Compound & Symmetry & Method & Formation energy [eV/atom] \\
\hline
orthorhombic K$_{2}$Ni$_{3}$Te$_{4}$ & Fmmm, #69 & PBE & -0.44 \\
orthorhombic Ca$_{3}$GaNi$_{5}$ & Imma, #74 & r2SCAN & -0.23 \\